Q: What does PET-OMAD-S (machine-learned potential) give for La4N2Se3 (space group C2/c)?
A: The formation energy from the elements is -1.72 eV per atom.

Q: What does SevenNet-l3i5 (machine-learned potential) give for ScIr2Ga (space group Fm-3m) (+2% biaxial strain in the (110) plane, other dimensions held)?
A: The lowest zone-centre optic mode frequency (negative when imaginary) is 92.26 cm-1.

Q: What does r2SCAN give for monoclinic ordered Mg₀.₄Zn₀.₆Se₀.₆S₀.₄ (space group Cm)?
A: The average bond length from S to its 4 closest atoms is 2.397 Å.

Task: estimate the LDA result for trigonal AgInSe₂ (space group P3m1).
Answer: DOS near EF (about ±0.2 eV) 0.202 states/eV per atom

Q: What does LDA+SOC give for TiRh4Zn2Ge (space group P4/mmm)?
A: The DOS near EF (about ±0.2 eV) is 0.314 states/eV per atom.

Task: estimate the r²SCAN+rVV10 result for tetragonal PbO (+1.5% biaxial strain in the (110) plane).
Answer: strain perpendicular to the (110) plane -0.283 %

Task: estimate the optB88-vdW result for LaGa6Si (space group P4/mmm).
Answer: average volume per atom 20.8 Å3/atom

Task: estimate the r2SCAN result for tetragonal Fe₃Ni₄Ge (space group P4/mmm) (at 8 GPa) (remark: without LO-TO splitting).
Answer: ω_max(Γ) 319 cm-1

Task: estimate the r²SCAN+D3(BJ)-ATM result for monoclinic Ba₂SrAl₂As₄ (space group C2/m) (on the lattice of Ba2CaAl2As4).
Answer: calculated min. direct gap 0.525 eV

Q: What does r2SCAN give for HfVF6 (space group Fm-3m) (on the lattice of HfNbF6)?
A: The average nearest-neighbor distance is 2.037 Å and the mean V-site bond distance (CN = 6) is 2.131 Å.

Q: What does GW (G₀W₀@HSE06) give for monoclinic CsLiMgO₂ (space group C2/m)?
A: The calculated E_gap is 5.87 eV.

Task: estimate the WC result for GeSe2 (space group I-42d) (on the lattice of GeS2).
Answer: calculated min. direct gap 0.925 eV
In the lab, unstrained GeSe2 (P21/c) shows a band gap of 2.5 eV (crystalline).